Calculated properties

MnGa2SeS3 (P1) by r²SCAN and HSE06 (remark: signs depend on the cell's orientation) -> piezoelectric coefficient d21 0.0 pC/N, piezoelectric coefficient d22 -0.4 pC/N, piezoelectric coefficient d23 0.2 pC/N, piezoelectric coefficient d24 -0.1 pC/N, piezoelectric coefficient d25 2.2 pC/N, piezoelectric coefficient d26 -0.4 pC/N
Ca2ZnO3 (Cmc2_1) by r²SCAN (remark: signs depend on the cell's orientation) -> piezoelectric coefficient d15 1.5 pC/N, piezoelectric coefficient d24 2.0 pC/N, piezoelectric coefficient d31 2.0 pC/N, piezoelectric coefficient d32 9.0 pC/N, piezoelectric coefficient d33 -17.9 pC/N
ordered GaSb0.5As0.5 (I-42d) by r²SCAN+rVV10 and r²SCAN (remark: signs depend on the cell's orientation) -> piezoelectric coefficient d14 4.5 pC/N, piezoelectric coefficient d36 4.5 pC/N
CeHf7O16 (P1) by r²SCAN (remark: signs depend on the cell's orientation) -> piezoelectric coefficient d31 0.9 pC/N, piezoelectric coefficient d32 -0.8 pC/N, piezoelectric coefficient d33 1.0 pC/N, piezoelectric coefficient d34 -2.0 pC/N, piezoelectric coefficient d35 -1.2 pC/N, piezoelectric coefficient d36 0.8 pC/N
GeSe (R3m) by r²SCAN (remark: signs depend on the cell's orientation) -> piezoelectric coefficient d15 105 pC/N, piezoelectric coefficient d22 -44.5 pC/N, piezoelectric coefficient d31 -24.6 pC/N, piezoelectric coefficient d33 122 pC/N
AgIn4AlSe8 (P-42m) by r²SCAN+rVV10 and r²SCAN (remark: signs depend on the cell's orientation) -> piezoelectric coefficient d14 -11.9 pC/N, piezoelectric coefficient d36 -11.6 pC/N
Ag2SnSe2S (Cmc2_1) by r²SCAN+rVV10 and r²SCAN (remark: signs depend on the cell's orientation) -> piezoelectric coefficient d15 -15.9 pC/N, piezoelectric coefficient d24 -10.9 pC/N, piezoelectric coefficient d31 -6.6 pC/N, piezoelectric coefficient d32 -4.1 pC/N, piezoelectric coefficient d33 7.0 pC/N
ordered WTe0.5Se1.5 (P3m1) by r²SCAN+rVV10 and r²SCAN (remark: signs depend on the cell's orientation) -> piezoelectric coefficient d15 -1.6 pC/N, piezoelectric coefficient d22 0.2 pC/N, piezoelectric coefficient d31 0.1 pC/N, piezoelectric coefficient d33 -3.1 pC/N
CuSi2P3 (Cc) by r²SCAN (remark: signs depend on the cell's orientation) -> piezoelectric coefficient d11 0.4 pC/N, piezoelectric coefficient d12 -0.7 pC/N, piezoelectric coefficient d13 0.1 pC/N, piezoelectric coefficient d15 1.9 pC/N, piezoelectric coefficient d24 1.2 pC/N, piezoelectric coefficient d26 -1.3 pC/N
GaAl4P5 (Imm2) by r²SCAN (remark: signs depend on the cell's orientation) -> piezoelectric coefficient d15 -0.4 pC/N, piezoelectric coefficient d24 0.3 pC/N, piezoelectric coefficient d31 -0.2 pC/N, piezoelectric coefficient d32 0.2 pC/N, piezoelectric coefficient d33 0.0 pC/N
Pb3TiO5 (P21) by r²SCAN (remark: signs depend on the cell's orientation) -> piezoelectric coefficient d34 -15.3 pC/N, piezoelectric coefficient d36 1.5 pC/N
CuAlTeSe (Cc) by r²SCAN (remark: signs depend on the cell's orientation) -> piezoelectric coefficient d11 -0.7 pC/N, piezoelectric coefficient d12 0.2 pC/N, piezoelectric coefficient d13 0.6 pC/N, piezoelectric coefficient d15 0.1 pC/N, piezoelectric coefficient d24 0.1 pC/N, piezoelectric coefficient d26 -0.1 pC/N
MgHg2S3 (Cmc2_1) by r²SCAN+rVV10 and r²SCAN (remark: signs depend on the cell's orientation) -> piezoelectric coefficient d15 -27.7 pC/N, piezoelectric coefficient d24 -24.9 pC/N, piezoelectric coefficient d31 -7.3 pC/N, piezoelectric coefficient d32 -8.3 pC/N, piezoelectric coefficient d33 13.8 pC/N
Y2P4O13 (C222_1) by r²SCAN (remark: signs depend on the cell's orientation) -> piezoelectric coefficient d14 -0.1 pC/N, piezoelectric coefficient d25 0.1 pC/N, piezoelectric coefficient d36 -0.2 pC/N
Sr3B6O11F2 (P2_1) by r²SCAN (remark: signs depend on the cell's orientation) -> piezoelectric coefficient d34 -2.6 pC/N, piezoelectric coefficient d36 1.1 pC/N
ordered Sn0.25Ge0.75S (Pm) by r²SCAN+rVV10 and r²SCAN (remark: signs depend on the cell's orientation) -> piezoelectric coefficient d31 1.8 pC/N, piezoelectric coefficient d32 -0.2 pC/N, piezoelectric coefficient d33 9.1 pC/N, piezoelectric coefficient d35 -1.3 pC/N
Ca2TaN3 (Cmc2_1) by r²SCAN (remark: signs depend on the cell's orientation) -> piezoelectric coefficient d15 2.5 pC/N, piezoelectric coefficient d24 1.0 pC/N, piezoelectric coefficient d31 8.4 pC/N, piezoelectric coefficient d32 15.3 pC/N, piezoelectric coefficient d33 -38.6 pC/N
NiAsO4 (I4_1md) by r²SCAN+U and HSE06 (remark: signs depend on the cell's orientation) -> piezoelectric coefficient d15 -1.5 pC/N, piezoelectric coefficient d31 -5.7 pC/N, piezoelectric coefficient d33 7.7 pC/N
BeCdSn2As4 (I-4) by r²SCAN+rVV10 and r²SCAN (remark: signs depend on the cell's orientation) -> piezoelectric coefficient d14 0.1 pC/N, piezoelectric coefficient d15 0.4 pC/N, piezoelectric coefficient d31 0.8 pC/N, piezoelectric coefficient d36 1.2 pC/N
La3AlVSe7 (P6_3) by r²SCAN+rVV10 and HSE06 (remark: signs depend on the cell's orientation) -> piezoelectric coefficient d14 -1.8 pC/N, piezoelectric coefficient d15 4.2 pC/N, piezoelectric coefficient d31 22.6 pC/N, piezoelectric coefficient d33 -52.3 pC/N
tetragonal perovskite TiSnO3 (P4mm) by r²SCAN (remark: signs depend on the cell's orientation) -> piezoelectric coefficient d15 -175 pC/N, piezoelectric coefficient d31 1.7 pC/N, piezoelectric coefficient d33 -32.2 pC/N
YAgSeS (P21) by r²SCAN (remark: signs depend on the cell's orientation) -> piezoelectric coefficient d14 8.3 pC/N, piezoelectric coefficient d16 -0.5 pC/N, piezoelectric coefficient d21 -1.2 pC/N, piezoelectric coefficient d22 -1.3 pC/N, piezoelectric coefficient d23 3.0 pC/N, piezoelectric coefficient d25 -2.3 pC/N
ordered Mg0.5Cd0.5S (R3m) by r²SCAN (remark: signs depend on the cell's orientation) -> piezoelectric coefficient d15 4.5 pC/N, piezoelectric coefficient d22 4.8 pC/N, piezoelectric coefficient d31 3.1 pC/N, piezoelectric coefficient d33 -6.2 pC/N
ordered Sn0.5Ge0.25Si0.25 (I-42d) by r²SCAN (remark: signs depend on the cell's orientation) -> piezoelectric coefficient d14 0.6 pC/N, piezoelectric coefficient d36 0.6 pC/N
SrAg2SiSe3S (P1) by r²SCAN+rVV10 and r²SCAN (remark: signs depend on the cell's orientation) -> piezoelectric coefficient d31 0.7 pC/N, piezoelectric coefficient d32 -2.2 pC/N, piezoelectric coefficient d33 0.9 pC/N, piezoelectric coefficient d34 -1.2 pC/N, piezoelectric coefficient d35 9.7 pC/N, piezoelectric coefficient d36 4.9 pC/N
BiGa3(BO3)4 (R32) by r²SCAN (remark: signs depend on the cell's orientation) -> piezoelectric coefficient d11 3.1 pC/N, piezoelectric coefficient d14 -5.2 pC/N
SrAl2O4 (P2_1) by r²SCAN (remark: signs depend on the cell's orientation) -> piezoelectric coefficient d34 -1.8 pC/N, piezoelectric coefficient d36 3.1 pC/N
BaAg2SnSe2S2 (C2) by r²SCAN+rVV10 and r²SCAN (remark: signs depend on the cell's orientation) -> piezoelectric coefficient d14 -0.2 pC/N, piezoelectric coefficient d16 14.1 pC/N, piezoelectric coefficient d21 5.0 pC/N, piezoelectric coefficient d22 1.6 pC/N, piezoelectric coefficient d23 -2.3 pC/N, piezoelectric coefficient d25 2.4 pC/N
NbOBr3 (P-42_1m) by r²SCAN+rVV10 and r²SCAN (remark: signs depend on the cell's orientation) -> piezoelectric coefficient d14 -0.1 pC/N, piezoelectric coefficient d36 1.8 pC/N
Mg2ZnTe3 (Cc) by r²SCAN+rVV10 and r²SCAN (remark: signs depend on the cell's orientation) -> piezoelectric coefficient d11 1.7 pC/N, piezoelectric coefficient d12 -1.8 pC/N, piezoelectric coefficient d13 0.1 pC/N, piezoelectric coefficient d15 2.1 pC/N, piezoelectric coefficient d24 2.1 pC/N, piezoelectric coefficient d26 -3.3 pC/N
HgGa4As4Se (R3m) by r²SCAN+rVV10 and r²SCAN (remark: signs depend on the cell's orientation) -> piezoelectric coefficient d15 5.3 pC/N, piezoelectric coefficient d22 0.5 pC/N, piezoelectric coefficient d31 0.6 pC/N, piezoelectric coefficient d33 -0.2 pC/N
AgInSeS (Cc) by r²SCAN+rVV10 and r²SCAN (remark: signs depend on the cell's orientation) -> piezoelectric coefficient d31 -4.5 pC/N, piezoelectric coefficient d32 5.4 pC/N, piezoelectric coefficient d33 1.4 pC/N, piezoelectric coefficient d35 3.1 pC/N